Simulation summary

PBEsol run on LiZnPTe4 (I-4) finished: m_h* (harmonic average over directions) = 0.476 m0, G_VRH = 7.98 GPa, isotropic Young's modulus in the Voigt–Reuss–Hill (VRH) scheme = 21.10 GPa, elastic stiffness coefficient c11 = 33.95 GPa, elastic stiffness coefficient c12 = 10.48 GPa
HSE06 run on MoSn2Te6 (C2/m) finished: computed E_gap = 0.0 eV
r2SCAN run on Nb2WVO8 (Cmm2) finished: volume per atom = 11 A^3/atom
PBEsol run on HfSiO4 (hafnium silicate) (P21/c) finished: formation energy from the elements = -3.1 eV atom⁻¹ [expt.: HfSiO4 (hafnon (zircon structure), I41/amd): formation enthalpy -2050.6 kJ/mol (298 K, drop solution calorimetry)]
PBE run on BaSrZr2O6 (P4/mmm), P4/mmm order with 33% unlike pairs (remark: doubtful: the cells may differ in a second way, such as a distortion that only some of them made, so their differences needn't come from the stated change) finished: ΔE vs. Imm2 order = 9.941 meV per atom
r2SCAN+D3(BJ) run on In3GaSe3S (P3m1) finished: CBM effective mass = 0.13 m0
rev-vdW-DF2 run on Sr2AlNbO6 (strontium aluminum niobate) (P4/mmm), -0.75% uniaxial strain along [100] finished: computed E_gap = 0.5 eV
optB88-vdW run on face-centered cubic palladium finished: average DOS within approximately ±0.2 eV of the Fermi level = 2.226 states/eV per atom, mean Fermi speed = 2.717 10⁵ m/s, G_VRH = 43.79 GPa, isotropic Young's modulus in the Voigt–Reuss–Hill (VRH) scheme = 121.0 GPa, elastic stiffness coefficient c11 = 198.5 GPa, elastic stiffness coefficient c12 = 155.0 GPa [expt.: shear modulus 48.1 GPa (293 K), Young's modulus 117 GPa (fcc), C11 234.1 GPa, C12 176.04 GPa (single crystal, 300 K)]